Calculated properties

Q: What does PBEsol give for LiAgCu$_{4}$Ga$_{2}$S$_{8}$ [No. 38]?
A: The average distance from Li to its 4 nearest neighbors is 2.364 Å.